| Compound | Symmetry | Case | Theory | Remark | Surface energy [J/m2] |
|---|---|---|---|---|---|
| (10-10)-oriented hexagonal Th5CSb3 surface | #193 | - | r²SCAN | - | 1.0 |
| (010)-oriented monoclinic As4Te5Se surface | #8 | - | r²SCAN+rVV10 | - | 0.4 |
| (103)-oriented tetragonal Ag16Zn8ZrSi7Se32 surface | #82 | - | r²SCAN | - | 0.4 |
| (101)-oriented tetragonal Hg2SnSiAs4 surface | #82 | - | r²SCAN+rVV10 | - | 0.7 |
| (310)-oriented tetragonal Tl2CdGeTe4 surface | #121 | - | r²SCAN | - | 0.2 |
| (100)-oriented monoclinic BaNb3O7N surface | #8 | - | r²SCAN | - | 0.5 |
| BaCaBi3 | Pnna | (001) surface | r²SCAN+rVV10 | - | 0.6 |
| (110)-oriented orthorhombic LuGaN2 surface | #33 | - | r²SCAN | - | 1.5 |
| (10-14)-oriented rhombohedral Nb3Mo3AlSn surface | #146 | - | r²SCAN | - | 2.5 |
| La27RhPt17 | P1 | (101) surface | r²SCAN | - | 0.8 |
| (100)-oriented tetragonal ZnInGaSe4 surface | #82 | - | r²SCAN+rVV10 | - | 0.6 |
| (013)-oriented orthorhombic NbV3C2 surface | #74 | - | r²SCAN | - | 2.9 |
| (0001)-oriented hexagonal CaGaGe surface | #194 | - | r²SCAN | - | 0.9 |
| (100)-oriented cubic AgRh2S4 surface | #227 | - | r²SCAN | - | 0.8 |
| Li2BaTa2O7 | I4/mmm | (103) surface | r²SCAN+rVV10 | - | 1.4 |
| Au3(NO2)4(NO3)16As | P-1 | (110) surface | r²SCAN+rVV10 | - | 0.2 |
| (11-20)-oriented hexagonal Ti2IrGa3 surface | #194 | - | r²SCAN | - | 1.5 |
| (101)-oriented orthorhombic ZrWSi surface | #62 | - | GGA-PBEsol | - | 2.5 |
| (010)-oriented orthorhombic Ca2Pt8P surface | #38 | - | r²SCAN | - | 1.6 |
| (302)-oriented cubic CuTeSe surface | #198 | - | RPBE | perhaps lowered by a distortion | 0.0 |
| ScNbNi2Sn2 | R3m | (01-12) surface, no spin | r²SCAN+rVV10 | - | 2.0 |
| (0001)-oriented rhombohedral UHf4N5 surface | #166 | - | r²SCAN | - | 2.4 |
| famatinite Cu3SbS4 | I-42m | (102) surface | RPBE | - | 0.1 |
| nordenskiöldine (CaSn(BO3)2) | - | (10-14) surface plane | r²SCAN | - | 0.9 |